Compound	Space group	Case	Theory	Remark	Result
N1 Ti3 Zn1 (010)	Cmcm	-	r²SCAN	on (010), next to Ti	dissociative chemisorption energy of H$_2$O with fragments on neighbouring sites at the r²SCAN level -2.51 eV
Be1 S4 Zn3	R3m	F$_\text{i}$	r²SCAN, against HSE06's band edges	-	energy of the defect's acceptor level (E$_{VBM}$ = 0) 1.16 eV; min(E$_T$ − E$_V$, E$_C$ − E$_T$) for the deepest defect level 1.16 eV
CaAgAsO4	Pnma	-	HSE	-	calculated smallest direct band-gap energy E$_g$,dir 3.45 eV
Al3 Ca2 Pd1	Cm	-	r²SCAN	-	compression modulus 59 GPa